Computed values

B–O bond cleavage in B(OH)F-OSi(OH)₃ (a borosilicate glass cluster model) by H₃PO₄ in aqueous solution, extra explicit waters: 3, etchant: 1 M, mechanism: associative / ωB97M-V/C-PCM//B3LYP-D4 (remark: this method missed its lab check; the change with temperature is unreliable) / log10 of the reaction rate per bond in 1/s from the Eyring equation at 80 °C with 1 M etchant 3.9 / log10 of the reaction rate per bond in 1/s from the Eyring equation at 160 °C with 1 M etchant 3.3
aqueous cleavage of the Si-O bond of Si(C(CH3)3)(OH)2-OSiH3 (a cluster model of a low-k film or a silane's monolayer) by OH⁻, extra explicit waters: 3, etchant: 1 M, mechanism: associative / PBE0-D3(BJ)/SMD//B3LYP-D4 (remark: this method missed its lab check; the change with temperature is unreliable) / log10 of the reaction rate per bond in 1/s from the Eyring equation at 80 °C with 1 M etchant 0.6
aqueous GeCl₃-OGeH₃ + OH⁻ reaction (Ge–O cleavage, GeO₂ cluster model), extra explicit waters: 3, etchant: 1 M, mechanism: associative / PBE0-D3(BJ)/SMD//B3LYP-D4 (remark: this method missed its lab check; the change with temperature is unreliable) / log10 of the reaction rate per bond in 1/s from the Eyring equation at 80 °C with 1 M etchant 3.9
HF₂⁻-induced splitting of the Si–Si linkage in Si(SiH₃)F₂-SiH₃ (a molecular model of silicon) in water with NH₄⁺ present, with 3 extra water molecules treated explicitly, 1 mol L⁻¹ preassembled etchant, via an associative pathway / LC-ωPBE-D3(BJ)/SMD//B3LYP-D4 (remark: this method missed its lab check; the change with temperature is unreliable; rough, as its top isn't a saddle; B3LYP-D4 and ωB97M-V disagree, so the saddle may be misplaced) / lg(k/s⁻¹) per bond from Eyring theory at 80 °C and c(preassociated etchant) = 1 mol/L -1.2
Si(NH₂)₃–NHCH₃ + H₃O⁺(aq) (Si–N acid hydrolysis, SiCN cluster model), extra explicit waters: 3, etchant: 1 M, mechanism: associative / r2SCAN-D4/SMD//B3LYP-D4 (remark: this method missed its lab check; the change with temperature is unreliable; probably overstates the barrier, as another protonated group would leave first; ωB97M-V's Si-N barriers are far below those from measured etch rates) / log10 of the reaction rate per bond in 1/s from the Eyring equation at 80 °C with 1 M etchant 6.6 / log10 of the reaction rate per bond in 1/s from the Eyring equation at 160 °C with 1 M etchant 8.0
Ge-Si bond oxidation in SiGe (modeled as a Ge(SiH₃)(OH)₂-SiH₃ cluster) by peracetic acid (PAA) in aqueous solution, 3 additional explicit water molecules, 1 M etchant, stepwise oxidation / PBE0-D3(BJ)/SMD//B3LYP-D4 (remark: this method missed its lab check; the change with temperature is unreliable; ωB97M-V's barriers for Ge and SiGe are far above those from measured etch rates) / log10 of the reaction rate per bond in 1/s from the Eyring equation at 80 °C with 1 M etchant 0.3
the aqueous cleavage of the Sn-O bond of Sn(OH)3-OSn(OH)3 (a cluster model of SnO2) by OH⁻, 3 further explicit waters, etchant at 1 mol/L, hydrolysis / ωB97M-V/C-PCM//B3LYP-D4 (remark: this method missed its lab check; the change with temperature is unreliable; the metal has fewer neighbors than in many solids, so may react far more easily than its film; the metal may hold too few waters; ωB97M-V's barriers on metals are below measured ones; forms with a further bridge, which can be much lower, were left out) / log10 of the reaction rate per bond in 1/s from the Eyring equation at 80 °C with 1 M etchant 6.1
aqueous cleavage of the B-O bond of B(OH)2-OSi(OH)3 (a cluster model of borosilicate glass) by two HF, with 3 extra water molecules treated explicitly, 1 mol L⁻¹ preassembled etchant, via an associative pathway / ωB97M-V/C-PCM//B3LYP-D4 (remark: this method missed its lab check; the change with temperature is unreliable) / lg(k/s⁻¹) per bond from Eyring theory at 80 °C and c(preassociated etchant) = 1 mol/L 3.7
aqueous cleavage of the Si-C bond of Si(CH2SiH3)(OH)2-CH2SiH3 (a cluster model of SiC or SiCO) by water (helped by H2PO4⁻), reactants plus 3 explicit H2O, etchant conc. 1 M, dissociative mechanism / r2SCAN-D4/SMD//B3LYP-D4 (remark: this method missed its lab check; the change with temperature is unreliable) / log10 of the reaction rate per bond in 1/s from the Eyring equation at 80 °C with 1 M etchant -8.6 / log10 of the reaction rate per bond in 1/s from the Eyring equation at 160 °C with 1 M etchant -6.5
the aqueous cleavage of the Ga-O bond of Ga(OH)2(H2O)-OSi(OH)3 (a cluster model of a silicate of Ga) by HCl, 3 further explicit waters, etchant at 1 mol/L, its parts already together, a path on which the metal first binds the new group / ωB97M-V/C-PCM//B3LYP-D4 (remark: this method missed its lab check; the change with temperature is unreliable; the metal has fewer neighbors than in many solids, so may react far more easily than its film; the metal may hold too few waters; ωB97M-V's barriers on metals are below measured ones; forms with a further bridge, which can be much lower, were left out) / lg(k/s⁻¹) per bond from Eyring theory at 80 °C and c(preassociated etchant) = 1 mol/L 8.5
aqueous cleavage of the Si-O bond of SiF3-OSi(OH)3 (a cluster model of SiO2) by water (helped by NH4⁺), extra explicit waters: 3, etchant: 1 M, mechanism: associative / LC-ωPBE-D3(BJ)/SMD//B3LYP-D4 (remark: this method missed its lab check; the change with temperature is unreliable) / log10 of the reaction rate per bond in 1/s from the Eyring equation at 80 °C with 1 M etchant 4.6
the aqueous cleavage of the Si-N bond of Si(OH)3-NHSiH3 (a cluster model of silicon nitride) by acetic acid, 3 further explicit waters, etchant at 1 mol/L, associative path / ωB97M-V/C-PCM//B3LYP-D4 (remark: this method missed its lab check; the change with temperature is unreliable; ωB97M-V's Si-N barriers are far below those from measured etch rates) / log10 of the reaction rate per bond in 1/s from the Eyring equation at 80 °C with 1 M etchant 3.1
aqueous cleavage of the Hf-O bond of Hf(OH)3-OAl(OH)2(H2O) (a cluster model of doped or mixed HfO2) by HF2⁻, 3 additional explicit waters, etchant concentration 1 mol/L, via initial coordination of the entering group to the metal / ωB97M-V/C-PCM//B3LYP-D4 (remark: this method missed its lab check; the change with temperature is unreliable; the metal has fewer neighbors than in many solids, so may react far more easily than its film; the metal may hold too few waters; ωB97M-V's barriers on metals are below measured ones; forms with a further bridge, which can be much lower, were left out) / log10 of the reaction rate per bond in 1/s from the Eyring equation at 80 °C with 1 M etchant 2.1
aqueous oxidation of the Ge-H bond of GeH(GeH3)2-H (a cluster model of germanium) by H2O2 with HF, one-step oxidation by 1 molar preassociated etchant with 3 added explicit waters / ωB97M-V/C-PCM//B3LYP-D4 (remark: this method missed its lab check; the change with temperature is unreliable; B3LYP-D4 and ωB97M-V disagree, so the saddle may be misplaced; probably too high, as this functional overestimates saddles with a long O-O bond; ωB97M-V's barriers for Ge and SiGe are far above those from measured etch rates) / lg(k/s⁻¹) per bond from Eyring theory at 80 °C and c(preassociated etchant) = 1 mol/L -12.7
aqueous reaction Si(NH₂)₂(OH)-NHSiH₃ + F⁻ + NH₄⁺ (Si–N cleavage, silicon nitride cluster model), with 3 extra water molecules treated explicitly, 1 mol L⁻¹ preassembled etchant, via an associative pathway / LC-ωPBE-D3(BJ)/SMD//B3LYP-D4 (remark: this method missed its lab check; the change with temperature is unreliable; probably overstates the barrier, as another protonated group would leave first; ωB97M-V's Si-N barriers are far below those from measured etch rates) / lg(k/s⁻¹) per bond from Eyring theory at 80 °C and c(preassociated etchant) = 1 mol/L 4.3
aqueous cleavage of the B-O bond of B(OH)2-OSi(OH)3 (a cluster model of borosilicate glass) by water (helped by F⁻), extra explicit waters: 3, etchant: 1 M, mechanism: associative / PBE0-D3(BJ)/SMD//B3LYP-D4 (remark: this method missed its lab check; the change with temperature is unreliable) / log10 of the reaction rate per bond in 1/s from the Eyring equation at 80 °C with 1 M etchant 4.9
F⁻-induced Si–Ge bond scission in the SiGe model cluster Si(GeH₃)(OH)₂-GeH₃ in water, extra explicit waters: 3, etchant: 1 M, mechanism: associative / ωB97M-V/C-PCM//B3LYP-D4 (remark: this method missed its lab check; the change with temperature is unreliable; ωB97M-V's barriers for Ge and SiGe are far above those from measured etch rates) / log10 of the reaction rate per bond in 1/s from the Eyring equation at 80 °C with 1 M etchant 5.8
aqueous etch step in which OH⁻ breaks the Si-O bond of the SiF₃-OSi(CH₃)₃ cluster (a model for a silylated oxide or low-k layer), extra explicit waters: 3, etchant: 1 M, mechanism: associative / PBE0-D3(BJ)/SMD//B3LYP-D4 (remark: this method missed its lab check; the change with temperature is unreliable) / log10 of the reaction rate per bond in 1/s from the Eyring equation at 80 °C with 1 M etchant 1.6
acid hydrolysis of the Si–Br bond in SiH₃-Br by aqueous H₃O⁺, extra explicit waters: 3, etchant: 1 M, mechanism: associative / LC-ωPBE-D3(BJ)/SMD//B3LYP-D4 (remark: this method missed its lab check; the change with temperature is unreliable; rough, as its top isn't a saddle; probably too high, as the hydronium must stay beside the bond) / log10 of the reaction rate per bond in 1/s from the Eyring equation at 80 °C with 1 M etchant 3.1 / log10 of the reaction rate per bond in 1/s from the Eyring equation at 160 °C with 1 M etchant 3.2
SiF₃–CH₃ + HF₂⁻(aq) (Si–C cleavage, low-k SiCOH cluster model), extra explicit waters: 3, etchant: 1 M, mechanism: associative / ωB97M-V/C-PCM//B3LYP-D4 (remark: this method missed its lab check; the change with temperature is unreliable) / log10 of the reaction rate per bond in 1/s from the Eyring equation at 80 °C with 1 M etchant -5.5
aqueous Si–Si bond cleavage in Si(SiH₃)F₂-SiH₃ (a cluster model of silicon) by H2O with the assistance of HF, extra explicit waters: 3, etchant: 1 M, mechanism: associative / PBE0-D3(BJ)/SMD//B3LYP-D4 (remark: this method missed its lab check; the change with temperature is unreliable) / log10 of the reaction rate per bond in 1/s from the Eyring equation at 80 °C with 1 M etchant -2.8
the aqueous cleavage of the Si-O bond of Si(OH)3-OGe(OH)3 (a cluster model of SiGe's oxide) by water, 3 further explicit waters, in pure water, associative path / LC-ωPBE-D3(BJ)/SMD//B3LYP-D4 (remark: this method missed its lab check; the change with temperature is unreliable) / log10(k_Eyring/s⁻¹) per bond at 80 °C in pure water -0.3 / log10(k_Eyring/s⁻¹) per bond at 160 °C in pure water 0.0
Si-H cleavage reaction between the OH⁻ anion and SiGe in aqueous media (cluster model: Si(GeH₃)₂(SiH₃)-H), extra explicit waters: 3, etchant: 1 M, mechanism: associative / PBE0-D3(BJ)/SMD//B3LYP-D4 (remark: this method missed its lab check; the change with temperature is unreliable) / log10 of the reaction rate per bond in 1/s from the Eyring equation at 80 °C with 1 M etchant -0.1
aqueous Si–O bond hydrolysis in the SiGe oxide cluster model SiF₃-OGe(OH)₃, associative route in pure H₂O, 3 explicit waters in addition to the reactants / PBE0-D3(BJ)/SMD//B3LYP-D4 (remark: this method missed its lab check; the change with temperature is unreliable) / log10(k_Eyring/s⁻¹) per bond at 80 °C in pure water 7.2 / log10(k_Eyring/s⁻¹) per bond at 160 °C in pure water 6.5